Calculated properties

DFT (PBEsol) gives scandium aluminum nitride (ScAl2N3) (I-4m2) a lattice parameter a of 3.200 Å, a c lattice constant of 13.67 Å, a mass per unit volume of 3.344 g/cm³, an average nearest-neighbour interatomic distance of 1.942 Å, a shortest Al nearest-neighbour distance of 1.917 Å and a maximum first-shell bond length around aluminum of 1.920 Å.

DFT (PBEsol) predicts that indium aluminum phosphide (In2AlP3) (I-4m2) has a lattice parameter a of 4.059 Å, a c lattice constant of 17.19 Å, a mass per unit volume of 4.098 g/cm³ and an average nearest-neighbour interatomic distance of 2.461 Å.

DFT (PBEsol) gives V (Im-3m) (at 12 GPa) a lattice parameter a of 2.906 Å, a mass per unit volume of 6.894 g/cm³, an average nearest-neighbour interatomic distance of 2.517 Å, a shortest V nearest-neighbour distance of 2.517 Å, a maximum first-shell bond length around vanadium of 2.517 Å and a ΔV/V0 of -5.356 %. Experimentally, V (bcc, Im-3m) at ambient pressure has a = 3.04 Å (298 K). Experimentally, V (cubic, Im-3m) at ambient pressure has a density of 6110 kg/m³, or 6.11 g/cm³ (298 K).

DFT (PBEsol) gives hexagonal CW (P-6m2) a lattice parameter a of 2.898 Å, a c lattice constant of 2.828 Å, a mass per unit volume of 15.81 g/cm³, an average nearest-neighbour interatomic distance of 2.191 Å, a shortest C nearest-neighbour distance of 2.191 Å and a maximum first-shell bond length around carbon of 2.191 Å. Experimentally, CW (P-6m2) has a = 2.906, c = 2.837 Å (CW type) and a density of 15.7 g/cm³ (α, hexagonal, 293 K).